Calculated properties

Calculations on the reaction O-H* + HfCl4 → O-HfCl3* + HCl at a full inhibitor layer of 1,2,4-triazole (bound by triazole + OH* → C2H2N3* + H2O; 4.2 per nm²), less one molecule per cell, on a-HfO2 with an OH site density of 6.7 sites/nm² (1.19 nm² cell, gas at 10 Pa) with transition-state theory on optB88-vdW//r²SCAN+rVV10 (remark: not checked against measurements; an unconfirmed saddle; one patch of a glass that a learned potential made; other bonds change too; with estimated vibrations) yield a log10 of the net rate per site in s⁻¹ at 150 °C, ignoring competing reactions of -0.5, a log10 of the net rate per site in s⁻¹ at 250 °C, ignoring competing reactions of 1.8 and a log10 of the net rate per site in s⁻¹ at 350 °C, ignoring competing reactions of 1.7.